Calculated properties

Q: What does r2SCAN+rVV10 give for In2GeTeSe (P3m1)?
A: The formation enthalpy is -0.41 eV per atom.

Task: estimate the r²SCAN result for Nb15TcC16 (Im-3m).
Answer: volume per atom 11.2 Å³ per atom